Computed values

HSE06 run on zinc-blende indium arsenide (No. 216), substitutional F impurity at the As site (FAs), neutral, F relaxed off the site, like an interstitial beside a vacancy (remark: rough, as a distortion around the defect is nearly unstable) finished: F–In stretching force constant for the 2 nearest In atoms among the neighbors of F and of its initial site = 2.9 eV/Å², F–In bond-stretching force constant (3rd to 4th closest In atoms among the neighbours of F and of its original site) = -0.2 eV/Å²